First-principles data

Crystal	Space group	Theory	Calculated bandgap energy [eV]
LaAlSe3	R3c	r²SCAN	2.64